Computed values

monoclinic PuSc2Li3Se6 (C2/m) by r2SCAN → m_e* at 3° from a 6.8 m0, b-axis electron effective mass 14 m0, conduction-band effective mass at 3° from the normal to the (001) plane 36 m0
RbScSnCl6 (P312) by r2SCAN+rVV10 → effective electron mass in the c direction 43 m0
trigonal PdAg2Cs3F9 (P-3m1) by r2SCAN → m_e* (∥ ab) 0.76 m0, effective electron mass in the c direction 1.8 m0
triclinic C16H12ClFN2 (P-1) by r2SCAN+rVV10 → electron effective mass at 7° from the b axis 2.3 m0, m_e* at 7° from a 10 m0
orthorhombic C5H5NO5S (P2_12_12_1) by r2SCAN+rVV10 → b-axis electron effective mass 3.3 m0, electron effective mass along a 13 m0
monoclinic Al2Sr2GeO7 (P2_1) by r2SCAN → b-axis electron effective mass 0.44 m0, electron mass 10° off the c-axis 0.45 m0, electron mass in a direction 10° away from the perpendicular to the b–c plane 0.47 m0
triclinic HfTl4S4 (P-1) by r2SCAN+rVV10 → electron mass 11° off the c-axis 0.47 m0, electron effective mass at 15° from [1−10] 0.62 m0, electron mass in a direction 29° away from the perpendicular to the b–c plane 2.4 m0
monoclinic SnScF7 (P2_1/c) by r2SCAN → conduction-band effective mass at 17° from the normal to the (001) plane 1.1 m0, b-axis electron effective mass 1.4 m0, m_e* at 17° from a 1.6 m0